Compound & Symmetry & System & Method & DOS near EF (about ±0.4 eV) [states/eV per atom] \\
\hline
MgLa2Sn8 & Cmmm & Sb substituting for Sn (site 2 of 3), 1 in 24 & DFT (PBEsol) & 0.543 \\